DFT results

crystal, case, theory, remark, Sc effective coordination number, mean bond distance of Sc to its bonded neighbours [Å], Hf effective coordination number, mean bond distance of Hf to its bonded neighbours [Å], Zr effective coordination number, mean bond distance of Zr to its bonded neighbours [Å]
nonpolar orthorhombic Pbcn polymorph of Hf₀.₅Zr₀.₅O₂ at cation fractions of 9.38% Sc and 9.38% V, "fully relaxed Hf₁₃Zr₁₃Sc₃V₃O₆₄ supercell, one special quasi-random structure", r²SCAN+rVV10, -, 5.7, 2.095, 5.7, 2.072, 5.7, 2.087
t-phase Hf₀.₅Zr₀.₅O₂ (P42/nmc) doped with 6.25% Sc (cation-site basis) and 3.12% Cl (anion-site basis), "fully relaxed Hf₁₅Zr₁₅Sc₂O₆₂Cl₂ supercell, one special quasi-random structure", r²SCAN+rVV10, "the tetragonal cell is distorted, and is tetragonal only on average", 6.2, 2.153, 6.4, 2.133, 6.6, 2.146